Calculated properties

With WC, we obtain for the (001) face of Ba1 Ge1 Pd1 [No. 198] (6.7 Å film) (remark: doubtful: it includes the strain energy of another functional's geometry) a surface energy of 1.00 J/m².
With MS1, we obtain for the (100) face of C1 Fe1 La1 N1 [No. 129] (9.0 Å film) (remark: doubtful: it includes the strain energy of another functional's geometry) a surface energy of 1.72 J/m².
Calculations on the (10-10) face of Bi2 P1 Y3 [No. 164] (7.3 Å film) with DFT-r2SCAN (remark: doubtful: it includes the strain energy of another functional's geometry) yield a surface energy of 1.32 J/m².
With DFT (LDA), we obtain for the (100) face of Cl1 Ni1 O3 Sr2 [No. 129] (9.5 Å film) (remark: doubtful: it includes the strain energy of another functional's geometry) a surface energy of 1.15 J/m².